When the HfI3 adsorbate on the Hf/N-terminated HfN(100) facet is calculated with detailed balance with unit sticking on rev-vdW-DF2 (remark: this method missed its lab check on binding energies), the log₁₀ of the desorption rate coefficient in s⁻¹ at 200 °C is -29.8, the log₁₀ of the desorption rate coefficient in s⁻¹ at 300 °C is -21.5 and the log₁₀ of the desorption rate coefficient in s⁻¹ at 400 °C is -15.6.

We ran r2SCAN on a V_O–H complex near the m-HfO2(001)/a-SiO2 interface (2.0 Å into the amorphous SiO2 from interface 1) (remark: one site in one model; includes a wider rearrangement of the stack; not checked against measurements) and found that its hydrogen binding energy (positive when bound, relative to the free atom) for a charge-conserving reaction at q = +1 is 4.18 eV and its binding energy (positive if bound) relative to a free H atom (Fermi level at mid-gap of monoclinic HfO2) is 3.05 eV.

We ran r²SCAN on r²SCAN+rVV10 geometries on a C atom (in C2H4Al; bonded to 2 H, C and Al; one of 2 alike) of the adsorbed product of the step O-AlEt2* → O-Al(CH2CH2)* + C2H6 (earlier: AlEt3 monomer binds at O-H and loses Et as C2H6) on α-cristobalite SiO2(101) surface with 4.9 single silanol groups per nm² (coverage 0.61 per nm²) (remark: the product may have lower forms) and found that its Bader charge on C in the ground state is -0.64 e, its Bader atomic charge q(C) in the core-hole final state, hole charge counted is -1.28 e, its adsorbate's uptake of Bader electrons in response to core ionisation (overstates the charge transfer) is 0.14 and its full span of initial-state C 1s XPS shifts within the set of like atoms (highest − lowest) is 0.20 eV.

When a C atom (bonded to 2 C at 1.64 to 1.65 Å and 1 Si at 1.82 Å; 0.7 Å from the defect's centre; 1.2 Å into the 4H-SiC from the interface) at a Si vacancy (charge -2; 0.7 Å into the 4H-SiC from the interface) in a stack of SiO2 on 4H-SiC(11-20) is calculated with HSE06 ΔSCF (remark: atoms' shifts narrowly missed their lab check; one small model of the interface; atoms move off their sites; not converged with the cell's size), the C 1s CLS vs. the mean BE inside defect-free 4H-SiC is 0.72 eV.

When an O atom (bonded to H and C; donating an H bond to O) of intact adsorbed acetic acid on F-terminated monoclinic HfO2(001) (7.6 bridging F/nm²) (coverage 0.95 per nm²) is calculated with r²SCAN ΔSCF on r²SCAN+rVV10 geometries (remark: not checked against measurements; one of several forms of this termination; the surface is metastable, as it has a lower form), the O 1s core-level shift with respect to the O atom bound to H and C in gaseous AcOH is -0.86 eV, the initial-state contribution to the O 1s core-level shift relative to O bonded to H and C in gaseous AcOH is 0.82 eV and the final-state term of the O 1s core-level binding energy shift relative to the free AcOH molecule, O bonded to H and C is -1.68 eV.

We ran PBEsol on a lone Au adatom on stepped Ti(0001) at the B step (triangular microfacet) (remark: the same calculation in r2SCAN+rVV10 missed its lab check on metal adatoms) and found that its adsorption energy of the adatom attached to the step from the lower terrace, free-atom reference (negative = bound) is -4.944 eV.

When a surface Ga atom (bonded to 4 O; level with the adsorbate-free surface's top heavy atom; one of 2 alike) beside intact adsorbed HCOOH on pristine β-Ga2O3(010) (coverage 0.73 per nm²) is calculated with PBEsol ΔSCF on r²SCAN+rVV10 geometries (remark: its lab check passed, but had no case like this; the surface is metastable, as it has a lower form; at best metastable, as a reacted form is lower; a bond of the surface opens), the ΔEB(Ga 2p3/2) relative to the substrate line is 0.11 eV.

We ran HSE06-D3(BJ)//r²SCAN+rVV10 on the reaction O-H* + TaCl5 → O-TaCl4* + HCl (first ligand exchange) on hydroxylated m-ZrO2(-111), OH_br density = 4.5 nm⁻² (br = bridging) (1.33 nm² cell) (remark: r2SCAN+rVV10 missed its lab check on barriers; a more strongly bound state lies off this path; the saddle covers only part of the step) and found that its energy barrier from a local minimum to a saddle point, largest along the path is 0.44 eV.

We ran LAK on r²SCAN geometries on a Ga atom (bonded to 5 O at 1.84 to 2.09 Å) in indium gallium oxide (amorphous, 1 In per 5 Ga) (defect-free, quenched sample 4) (remark: such values missed their lab check; a learned potential made the glass) and found that its C_Q(⁷¹Ga) is 12.4 MHz.

We ran PBEsol on monoclinic Hf0.5Zr0.5O2, space group P21/c, doped with gallium (12.5% of cation sites) and containing 3.12% compensating oxygen vacancies (clamped to the polar phase's (111) plane at 0% biaxial strain, in its own lowest orientation, one quasi-random Hf14Zr14Ga4O62 cell) (remark: not checked against measurements; the monoclinic phase is strongly distorted) and found that its total energy relative to the ferroelectric orthorhombic (Pca2_1) film is 17.3 meV per formula unit.

We ran r2SCAN on Sb at a Σ = 5 (001) twist boundary in bcc Mo (substituting on the most open Mo site, one solute atom per 0.99 nm²) (remark: this method missed its lab check) and found that its ΔE_seg (bulk Mo substitutional reference, negative = exothermic segregation) is -0.79 eV.

When HfO2 + 12.5 at.% Tb (cation basis), orthorhombic Pbca, antipolar, with 3.12% of O sites empty to balance the dopant charge (stress-free, one quasi-random Hf28Tb4O62 cell) is calculated with LDA (remark: not checked against measurements), the smallest pseudocubic lattice constant is 5.003 Å, the intermediate pseudocubic lattice parameter is 5.067 Å and the pseudocubic long-axis length is 5.200 Å.

When Pd_i in γ-InSe (R3m) is calculated with r²SCAN+rVV10, the Bader charge on Pd for defect charge state q = +1 is -0.40 e and the Bader charge on Pd for defect charge state q = 0 is -0.46 e.

When the band of the antisymmetric N-C stretch of CH3 bonded to N (one mode per cell) at the reacting site after the step N-H* + Mo(NtBu)2(NMe2)2 → N-Mo(NtBu)2(NMe2)* + HNMe2 on NH2/NH-terminated β-Si3N4(0001) (6.0 NH2 nm⁻², 6.0 NH nm⁻²) (1.5 nm² cell) is calculated with rev-vdW-DF2 (remark: the product may have lower forms), the bond length averaged over the stretching bonds is 1.454 Å.

We ran PBEsol on the Nb cluster of 5 atoms on the hydroxylated α-Al2O3(0001) surface, with 15.3 bridging OH per nm² (unreacted with the surface) (remark: the same calculation in r2SCAN+rVV10 missed its lab check; may include a change of the surface itself; rests on an intact structure that is metastable against reacting with the surface) and found that its E(heaped or upright) − E(flat-lying) is -2.26 eV.

When the Ga_Zn-Va_In associate in InGaZnO4 (P2/m) (with its cations ordered, on the In site with 6 O neighbours at a mean 2.19 Å, net spin 1 μB at charge -1 and 0 μB at charge -2) is calculated with DD-r²SCAN + one-dimensional multiphonon theory with HSE06 coupling (remark: from an extrapolated curve; such values missed their lab check badly, and real capture can be far faster), the direct non-radiative multiphonon capture cross-section for holes at 300 K, defect initially in charge state -2 is 4.1e-15 cm².

When a Zr atom (bonded to 4 Cl, and to 2 N of the surface) of intact adsorbed ZrCl4 on bare GaN(10-10) (coverage 1.01 per nm²) is calculated with PBEsol ΔSCF on r²SCAN+rVV10 geometries (remark: its lab check passed, but had no case like this; its calibration, in a metal, may not carry over; less sure, as electrons probably drifted into a level that the hole pulls down; less sure for a transition metal in a compound), the Zr 3d5/2 core ionization energy (relative to the vacuum level of the surface with no adsorbate, calibrated using one experimental peak) is 186.79 eV.

When ZnO (P63mc) with Ce on 2.78% of the Zn sites (1.2×10²¹ cm⁻³) (periodic array of neutral dopants, at the undoped r2SCAN lattice, site symmetry m, no spin-orbit coupling) is calculated with HSE06 on r²SCAN geometries (remark: not checked against measurements; another form is close in energy, and other methods may prefer it; one dopant per cell can't show mixed charge states), the free-electron count per dopant is 1.

When the reaction Ru(CH2CHCH2)2(cod)* → Ru(CH2CHCH2)(CH2CCH2)(cod)* + H* on Ru(0001) precovered with 7.5 CO per nm² (1.59 nm² cell, cod: 1,5-cyclooctadiene) is calculated with rev-vdW-DF2 (remark: this method missed its lab check on clean surfaces' barriers), the Ea from the adsorbed reactant is 0.49 eV.

When the gas-phase dissociative ionization e⁻ + Hf(iPr)(NMe2)3 → Hf(iPr)(NMe2)2 + NMe2⁺ (rearranged) + 2 e⁻ is calculated with r²SCAN-D4//ωB97X-D3(BJ) (remark: not checked against measurements), the thermodynamic threshold (T = 0 K) is 9.98 eV.

We ran r²SCAN+rVV10 on the reaction Ti-O + H2 → Ti-H + H-O of one molecule with one Ti-O bond in vitreous SrTiO3 (mean over 3 typical bonds) (remark: barely checked against measurements; a learned potential made the glass; probably about 0.2 eV too low, to judge by coupled cluster on molecules; the search is unsure in glasses with a metal; reducing the cations instead may be far more favourable; at some sites the attacked bond doesn't fully break) and found that its E(TS) − E(free molecule) − E(empty glass) is 1.70 eV.

We ran PBEsol on r²SCAN geometries on an B atom occupying an Ti site in amorphous Ti42Si8N50 (mean over sites) (remark: not checked against measurements; a learned potential made the glass; some hops don't start from their lowest state; sites were chosen for an easy hop of the host's atom) and found that its energy barrier for hopping into an adjacent Ti vacancy is 0.53 eV.

When SiC (P63mc) (6H polytype, in tension along [0001], other stresses relaxed) is calculated with r2SCAN, the σ_true at 1% tensile strain is 5.58 GPa, the σ_true at 2.5% tensile strain is 13.5 GPa, the σ_true at 5% tensile strain is 25.2 GPa, the σ_true at 7.5% tensile strain is 35.0 GPa, the σ_true at 10% tensile strain is 42.3 GPa and the σ_true at 12.5% tensile strain is 47.1 GPa.

When the F_i-H_i associate in c-In2O3 (net spin 1 μB at charge +1 and 0 μB at charge 0) is calculated with HISS (remark: such values missed their lab check), the vertical emission energy for radiative electron capture at charge state +1 is 1.58 eV.

We ran harmonic transition-state theory on rev-vdW-DF2 on the splitting of surface-bound CH3OH into surface-bound CH3O and H on the iridium (211) surface already carrying 1.6 cyclopentadienyl ligands per square nanometer (1.82 nm² cell) (remark: this method missed its lab check on clean surfaces' barriers) and found that its log₁₀ of the forward rate constant kf (s⁻¹) at 200 °C is 9.3, its log₁₀ of the forward rate constant kf (s⁻¹) at 300 °C is 10.0, its log₁₀ of the forward rate constant kf (s⁻¹) at 400 °C is 10.4 and its log10 kb (s⁻¹ per site, unit coverages) at 300 °C is 2.7.

We ran PBEsol on N diffusion along the coincidence interface of Cu(111) with Ta-terminated trigonal Ta2N(0001) (matched at 13:9 surface cells, rotated by 13.9°, Ta2N strained by -1.2% and -1.2%) (remark: the same calculation in r2SCAN missed its lab check; an idealized interface; some host atoms leave their sites in the lowest form; may depend on the cell's width) and found that its activation energy Q for diffusion parallel to [-101], incl. any defect formation is 1.25 eV, its activation energy Q for diffusion parallel to [1-21], incl. any defect formation is 1.25 eV, its change in diffusion activation energy from bulk to boundary (direction of lowest activation energy) is 0.17 eV and its activation energy in the easiest direction minus the bulk value, plus the segregation energy is -2.40 eV.

When an In atom (with a share of the trapped electrons; neighbours O at 2.14, 2.18, 2.22 and 2.23 Å; nearest metal Ga at 2.60 Å; 2.26 Å from the defect) at an O vacancy holding one H (charge -1; as H on metal; the missing O was bonded to 3 In and 1 Zn; nearest metals In at 2.0 Å, Zn at 2.2 Å, In at 2.3 Å, In at 2.3 Å and Ga at 3.0 Å) in In-Ga-Zn oxide (amorphous, 3:1:1 metal atomic ratio) is calculated with r2SCAN (remark: a learned potential made the glass; it may ionize in a larger cell; metals trap two of the electrons, and in HSE06 such forms are almost never as stable as charge +1; includes a lasting rearrangement of the glass), the change in atomic-sphere s occupancy Δns (same atom, with the defect minus without) is 0.14.

We ran harmonic transition-state theory on rev-vdW-DF2 on the reaction SiCl* + H* → HCl* + Si* on Ni-terminated δ-Ni2Si(100) (axes b < a < c) precovered with 15.3 Si per nm² (1.05 nm² cell) (remark: this method missed its lab check on clean surfaces' barriers; the surface itself rearranges; the barrier may be too high, as the path starts above the reactants' lowest state) and found that its log₁₀(k1/s⁻¹), forward step, per site with θ = 1 for each adsorbed reactant, T = 200 °C is -4.3, its log₁₀(k1/s⁻¹), forward step, per site with θ = 1 for each adsorbed reactant, T = 300 °C is -1.2 and its log₁₀(k1/s⁻¹), forward step, per site with θ = 1 for each adsorbed reactant, T = 400 °C is 1.0.

We ran r2SCAN on an O atom (bonded to 2 In and 1 Ga; 2.71 Å from the defect) at an O vacancy (charge +2; the missing O was bonded to 4 In; nearest metals In at 2.4 Å, In at 2.4 Å, In at 2.6 Å, In at 2.7 Å and Ga at 3.3 Å) in In-Ga-Zn oxide (amorphous, 3:2:1 metal atomic ratio) (remark: not checked against measurements; a learned potential made the glass; includes a lasting rearrangement of the glass; without the cell's charged background, about 0.2 eV higher per unit of positive charge; with the core hole its sign may differ) and found that its initial-state oxygen 1s core-electron binding energy minus its mean value in the film without defects is 0.53 eV and its O 1s binding energy shift without final-state effects, relative to the same atom in the absence of the defect is 0.17 eV.

When CH-substituted 1T-ZrS2 single layer, CH on the S sublattice, free-standing is calculated with rev-vdW-DF2, the thermodynamically stable charge state with the Fermi level at mid-gap is -1 e.

When CH3CHI adsorbed on Rh(111) precovered with 1.9 (MeCp) per nm² (1.57 nm² cell) is calculated with rev-vdW-DF2 (remark: an adsorbed state may be short-lived), the shortest C–Rh bond length between adsorbate and surface is 2.02 Å, the shortest I–Rh bond length between adsorbate and surface is 2.73 Å, the maximum C-H bond length within the adsorbate is 1.11 Å, the internal C-C bond length of the adsorbate is 1.51 Å and the intramolecular C–I bond length of the adsorbed species is 2.28 Å.

When gas-phase DEA of WOCl4·py with loss of a neutral chlorine atom to give [WOCl3·py]⁻ (py: pyridine) is calculated with PBE0-D3(BJ)//ωB97X-D3(BJ) (remark: not checked against measurements), the thermodynamic threshold (T = 0 K) is 0.45 eV.